Simulation summary

Task: estimate the CCSD(T)//ωB97X-D3(BJ) result for gaseous TiF4(C2H4) (name: (ethylene)tetrafluorotitanium) (remark: not checked against measurements; a large triples correction).
Answer: VDE (fragmented anion, loosely held together) 2.78 eV